Simulation summary

Task: estimate the r2SCAN result for neutral Fe on the La site in La2FeZnO6 [R-3] (40-site supercell, all Δμ = 0 relative to the elemental phases) (remark: doubtful: the cells may differ in a second way, such as a distortion that only some of them made, so their differences needn't come from the stated change).
Answer: formation enthalpy 7.2 eV

Q: What does OFR2 give for a neutral Li interstitial in GaGe2Sb [I-42d] (32-site supercell, all Δμ = 0 relative to the elemental phases) (remark: doubtful: it includes the strain energy of another functional's geometry)?
A: The formation enthalpy is -0.1 eV.

Q: What does SevenNet-l3i5 (machine-learned potential) give for a neutral vacancy on the Hf sublattice in La2Hf3O9 [I23] (28-site supercell, all Δμ = 0 relative to the elemental phases)?
A: The formation enthalpy is 14.5 eV.

Task: estimate the LDA result for a neutral H interstitial in ordered Sn0.25Ge0.375Si0.375 [Amm2] (32-site supercell, all Δμ = 0 relative to the elemental phases) (remark: doubtful: it includes the strain energy of another functional's geometry).
Answer: formation enthalpy 1.0 eV

Task: estimate the PBEsol result for a neutral vacancy on the O sublattice (next to 4 Cd and 2 Mg) in ordered Mg0.5Cd0.5O [Pmmn] (32-site supercell, all Δμ = 0 relative to the elemental phases).
Answer: formation enthalpy 3.5 eV

Task: estimate the HSE06 result for a neutral vacancy on the Mo sublattice in Ta3W3Mo [Cm] (28-site supercell, all Δμ = 0 relative to the elemental phases) (remark: doubtful: it includes the strain energy of another functional's geometry).
Answer: formation enthalpy 4.4 eV

Q: What does GAM give for neutral As on the P site (site 4 of 7) in ordered GaP0.875As0.125 [P1] (32-site supercell, all Δμ = 0 relative to the elemental phases) (remark: doubtful: it includes the strain energy of another functional's geometry)?
A: The formation enthalpy is 0.3 eV.

Q: What does MS-B86bl give for neutral Co on the Ir site in W6IrCo [Pm-3] (32-site supercell, all Δμ = 0 relative to the elemental phases) (remark: doubtful: it includes the strain energy of another functional's geometry)?
A: The formation enthalpy is 0.6 eV.

Q: What does PET-MAD-S 1.6 (machine-learned potential) give for a neutral F interstitial in Cd4Hg2S5Te [C222] (24-site supercell, all Δμ = 0 relative to the elemental phases)?
A: The formation enthalpy is -2.3 eV.

Task: estimate the HSE06 result for a neutral vacancy on the Al sublattice (site 3 of 4) in ScHf3Al8 [P3m1] (36-site supercell, all Δμ = 0 relative to the elemental phases) (remark: doubtful: it includes the strain energy of another functional's geometry).
Answer: formation enthalpy 2.0 eV

Task: estimate the HSE06+D3(BJ) result for a neutral vacancy on the Se sublattice (site 4 of 7) in Hf2Ta2SSe7 [P3m1] (36-site supercell, all Δμ = 0 relative to the elemental phases) (remark: doubtful: it includes the strain energy of another functional's geometry).
Answer: formation enthalpy 4.4 eV

Q: What does LDA give for neutral Sc on the La site (site 1 of 2) in La3Y2ScTe6 [C2/m] (36-site supercell, all Δμ = 0 relative to the elemental phases) (remark: doubtful: it includes the strain energy of another functional's geometry)?
A: The formation enthalpy is 1.6 eV.

Task: estimate the PBEsol result for a neutral C vacancy (5-fold site) in CsNaC2 [Pbcm] (32-atom cell, from the pure elements) (remark: doubtful: a label or description may not fit the structure that was computed).
Answer: formation enthalpy 3.3 eV

Q: What does PET-OMAD-S (machine-learned potential) give for a neutral vacancy on the Te sublattice (site 1 of 2) in Ag2SnGeTe4 [Fmm2] (32-site supercell, all Δμ = 0 relative to the elemental phases) (remark: doubtful: it relaxed to a cell whose proportions differ from the given one's by over 8%)?
A: The formation enthalpy is 0.4 eV.

Q: What does r2SCAN give for a neutral vacancy on the Te sublattice (site 1 of 3) in Sn4BiTe5 [R-3m] (30-site supercell, all Δμ = 0 relative to the elemental phases)?
A: The formation enthalpy is 1.1 eV.

Task: estimate the r2SCAN result for a neutral vacancy on the In sublattice (next to 4 As) in In2Al4As3Sb3 [P3m1] (48-site supercell, all Δμ = 0 relative to the elemental phases) (remark: doubtful: it includes the strain energy of another functional's geometry).
Answer: formation enthalpy 3.4 eV

Q: What does PET-OMat-S (machine-learned potential) give for a neutral Sr vacancy in Sr2Cu3Se2O2 [I4/mmm] (36-atom cell, from the pure elements)?
A: The formation enthalpy is 4.7 eV.

Q: What does LDA give for a neutral Cu vacancy (16-fold site) in Cu5Sn [F-43m] (24-atom cell, Cu-rich) (remark: doubtful: it includes the strain energy of another functional's geometry)?
A: The formation enthalpy is 0.5 eV.

Task: estimate the r2SCAN result for a neutral vacancy on the Rb sublattice in ordered Cs0.5Rb0.5H [P4/mmm] (32-site supercell, all Δμ = 0 relative to the elemental phases).
Answer: formation enthalpy 2.5 eV

Task: estimate the r2SCAN result for neutral Se on the S site in ordered Li2S0.5Se0.5 [P4/mmm] (48-site supercell, all Δμ = 0 relative to the elemental phases).
Answer: formation enthalpy 0.3 eV

Task: estimate the LDA result for neutral Nb on the Ta site (site 2 of 3) in Ta5Nb7 [Cmmm] (24-atom cell, Nb-rich growth conditions) (remark: doubtful: it includes the strain energy of another functional's geometry).
Answer: formation enthalpy 0.0 eV

Q: What does HSE06 give for a neutral vacancy on the Te sublattice (site 7 of 7) in Cd6ZnTe7 [R3m] (42-site supercell, all Δμ = 0 relative to the elemental phases)?
A: The formation enthalpy is 3.0 eV.

Task: estimate the PBEsol result for a neutral Kr interstitial in CsPdO6I [P312] (27-atom cell, from the pure elements).
Answer: formation enthalpy 1.0 eV

Q: What does PBEsol give for a neutral vacancy on the Ag sublattice in MgPtPdAg [Pmmm] (32-site supercell, all Δμ = 0 relative to the elemental phases)?
A: The formation enthalpy is 1.6 eV.

Q: What does r2SCAN give for a neutral Se-on-S antisite (site 2 of 5) in Zn8S5SeTe2 [P3m1] (48-atom cell, from the pure elements) (remark: doubtful: it includes the strain energy of another functional's geometry)?
A: The formation enthalpy is 0.3 eV.

Q: What does HSE06 give for neutral Fe on the Al site (next to 10 Fe) in ordered Fe5Ga0.5Al2.5 [C2] (32-site supercell, all Δμ = 0 relative to the elemental phases) (remark: doubtful: it includes the strain energy of another functional's geometry)?
A: The formation enthalpy is -0.6 eV.

Task: estimate the PBEsol result for a neutral vacancy on the Mg sublattice (site 2 of 2) in Mg3Hf2TiN6 [C2/m] (36-site supercell, all Δμ = 0 relative to the elemental phases).
Answer: formation enthalpy 5.7 eV

Q: What does r2SCAN give for a neutral vacancy on the Ti sublattice in Ti2Ir3Pt3 [Pmmm] (32-site supercell, all Δμ = 0 relative to the elemental phases)?
A: The formation enthalpy is 4.5 eV.

Q: What does LDA give for a neutral vacancy on the Sc sublattice in ScNb2B6 [P-31m] (54-site supercell, all Δμ = 0 relative to the elemental phases) (remark: doubtful: it includes the strain energy of another functional's geometry)?
A: The formation enthalpy is 4.4 eV.

Task: estimate the r²SCAN+rVV10 result for a neutral vacancy on the Ca sublattice in Ca2MgCu2 [P-3m1] (30-site supercell, all Δμ = 0 relative to the elemental phases) (remark: doubtful).
Answer: formation enthalpy 1.9 eV

Q: What does PBEsol give for neutral Hf on the Nb site (site 1 of 3) in HfNb5C4 [P-1] (30-site supercell, all Δμ = 0 relative to the elemental phases) (remark: doubtful: it relaxed to a cell whose proportions differ from the given one's by over 8%)?
A: The formation enthalpy is -0.2 eV.

Q: What does r2SCAN give for a neutral P-on-Sb antisite (site 1 of 2) in Al5P2Sb3 [Imm2] (30-atom cell, from the pure elements)?
A: The formation enthalpy is -0.8 eV.